Calculated properties

Task: estimate the HISS result for a Si dangling bond (backed by three C) near the interface of SiO2 on 4H-SiC(1-100) (0.2 Å into the 4H-SiC from interface 1, total charge 0, reaction: Si• + H2 → Si-H + H) (remark: one path at one site in one model; a doubtful saddle; no saddle lies above both ends; the same calculation in HSE06 missed its lab check).
Answer: forward barrier 0.91 eV

Q: What does LC-ωPBE give for a near-interface Ga dangling bond backed by three N, Si3N4 on the polar faces of GaN (0.6 Å into the GaN from interface 1, the Ga face, (0001), of GaN against Si3N4, total charge 0, reaction: Ga• + H2 → Ga-H + H) (remark: one path at one site in one model; the released atom ends up bonded, not free; not checked against measurements)?
A: The forward barrier is 0.60 eV, the reverse barrier is 1.33 eV and the reaction energy (final less initial state) is -0.73 eV.

Task: estimate the hybrid DFT (HSE06) result for a missing oxygen atom near the interface of o-Hf0.5Zr0.5O2(100) on a-Al2O3 (0.0 Å into the amorphous Al2O3 from interface 1, total charge +1, reaction: H in the O vacancy → the vacancy + H on a nearby anion) (remark: one path at one site in one model; not checked against measurements).
Answer: forward barrier 2.68 eV

Q: What does RPBE give for a Si dangling bond bonded to two Si atoms and one O atom near the SiO2/strained Si0.75Ge0.25(001) interface, Si0.75Ge0.25 at the in-plane lattice constant of Si (0.7 Å into the Si0.75Ge0.25 from interface 2, total charge 0, reaction: Si-H → bare Si + H on a nearby anion) (remark: one path at one site in one model; the same calculation in HSE06 missed its lab check)?
A: The forward barrier is 2.98 eV, the reverse barrier is 0.59 eV and the reaction energy (final less initial state) is 2.39 eV.